Simulation summary

According to DFT (PBEsol), CdBH5 [C2/c] has a hole mass (harmonic mean over directions) of 0.803 m_e. At the DFT (r2SCAN) level, LiBi4Nb3O14 [C2/c] (+4.5% shear deformation between [001] and [010]) shows a hole mass (harmonic mean over directions) of 1.298 m_e, an energy relative to the unstrained cell of 4.670 meV/atom and a shear stress of 2.431 GPa. According to DFT (PBEsol), LiSn2Cl5 [P1] (remark: doubtful) has a hole mass (harmonic mean over directions) of 1.034 m_e. According to HSE06+D3, ordered Al0.25Ga0.75SCl [Cm] (remark: doubtful) has a hole mass (harmonic mean over directions) of 1.076 m_e. According to rev-vdW-DF2, CO2-III [Cmce] (at 4 GPa) has a hole mass (harmonic mean over directions) of 2.204 m_e. At the DFT (PBEsol) level, ordered CdSi0.25Ge0.75N2 [P-4] shows a hole mass (harmonic mean over directions) of 1.113 m_e. At the rVV10 level, NbSeSH [R3m] (uniaxially strained by -1.5% along [11-20]) shows a hole mass (harmonic mean over directions) of 0.915 m_e, an energy relative to the unstrained cell of 2.120 meV/atom and a uniaxial stress, positive in tension of -2.811 GPa. According to DFT (PBEsol), Cs3NbSe2Te2 [Fmm2] has a hole mass (harmonic mean over directions) of 1.215 m_e. According to DFT (PBEsol), Cs2ScI5 [P4/mmm] (uniaxially strained by +1.5% along [001]) (remark: doubtful) has a hole mass (harmonic mean over directions) of 0.786 m_e. According to rVV10, CI2Se4 [Pna21] (under an applied pressure of 2 GPa) has a hole mass (harmonic mean over directions) of 1.538 m_e. According to rev-vdW-DF2, CdClI [P21/m] (uniaxially strained by +1.2% along [001]) has a hole mass (harmonic mean over directions) of 0.694 m_e, an energy relative to the unstrained cell of 0.476 meV/atom and a uniaxial stress, positive in tension of 0.414 GPa. According to PBEsol+D3(BJ), C14H8S6 [P21/c] has a hole mass (harmonic mean over directions) of 2.293 m_e.